Calculated properties

Compound, Symmetry, Case, Theory, Remark, Result
LiSbSe2, -, "sheet, +2% biaxial strain in its plane", MACE-MPA-0+D3(BJ) (machine-learned potential), -, "strain energy 6.027 meV atom⁻¹; average in-plane stress σ2D (+ tensile, − compressive) 2.385 N/m"
lead tin telluride (PbSnTe2), "P4/mmm, tetragonal", "+2.4% uniaxial strain along [001], other dimensions held", PET-OMat-S (machine-learned potential), -, strain energy 5.428 meV atom⁻¹; uniaxial stress (tension positive) 1.996 GPa
Si3C5, -, "two-dimensional crystal, -1.6% biaxial strain in its plane", GFN1-xTB (tight binding), -, "strain energy 5.314 meV atom⁻¹; average in-plane stress σ2D (+ tensile, − compressive) -2.588 N/m"
B6P5N, Cm, +4.5% shear strain between [100] and [010], PET-OMAD-S+D3(BJ) (machine-learned potential), -, strain energy 10.89 meV atom⁻¹; shear stress component 7.525 GPa
Mn-Fe-Co compound MnFeCo, "I4mm, tetragonal", +1.12% shear strain between [100] and [001], MACE-MPA-0 (machine-learned potential), -, strain energy 0.556 meV atom⁻¹; shear stress component 1.417 GPa
ordered Ta0.25Nb0.75N, "P-6m2, hexagonal", "+1.6% uniaxial strain along [11-20], other dimensions held", PET-MAD-S 1.6 (machine-learned potential), -, strain energy 3.814 meV atom⁻¹; uniaxial stress (tension positive) 7.138 GPa
BaPbSn2O6, P4/mmm, +2.4% shear strain between [110] and [001], DFT (PBEsol), -, strain energy 2.013 meV atom⁻¹; shear stress component 2.072 GPa
vanadium hydride (V2H), "I41/amd, tetragonal", "-3% biaxial strain in the (001) plane, other dimensions held", MACE-MPA-0 (machine-learned potential), -, strain energy 21.84 meV atom⁻¹; average in-plane stress (tensile positive) -12.57 GPa
PtPd3Ge2Si2, "Pm, monoclinic", +2.25% shear strain between [100] and [010], PET-MAD-S 1.6 (machine-learned potential), -, strain energy 1.732 meV atom⁻¹; shear stress component 1.595 GPa
ordered K2LiAs0.5P0.5, "Amm2, orthorhombic", +1.5% biaxial strain in the (001) plane, PET-OMAD-S+D3(BJ) (machine-learned potential), -, strain energy 1.668 meV atom⁻¹; average in-plane stress (tensile positive) 0.626 GPa
ordered GaSb0.25As0.75, "P-43m, cubic", "+3% uniaxial strain along [110], other dimensions held", DFT (PBEsol), -, strain energy 7.300 meV atom⁻¹; uniaxial stress (tension positive) 3.334 GPa
tungsten vanadium oxide (WVO4), "Cmmm, orthorhombic", +0.5% biaxial strain in the (010) plane, MACE-MPA-0 (machine-learned potential), doubtful: it relaxed to a cell whose proportions differ from the given one's by over 8%, strain energy 0.792 meV atom⁻¹; average in-plane stress (tensile positive) 2.164 GPa
ordered In0.375Ga0.625Sb, "Pm, monoclinic", +1% uniaxial strain along [001], DFT (PBE), -, strain energy 0.696 meV atom⁻¹; uniaxial stress (tension positive) 0.699 GPa
K2NaGaP2, Ibam, +1.5% uniaxial strain along [010], DFT (PBE), -, strain energy 0.454 meV atom⁻¹; uniaxial stress (tension positive) 0.430 GPa
tungsten germanide (WGe2), "I4/mmm, tetragonal", +0.75% uniaxial strain along [001], MACE-MPA-0 (machine-learned potential), -, strain energy 0.796 meV atom⁻¹; uniaxial stress (tension positive) 2.170 GPa
ordered InSb0.6As0.4, "I-4m2, tetragonal", -2.25% biaxial strain in the (001) plane, vdW-DF2, doubtful, strain energy 5.465 meV atom⁻¹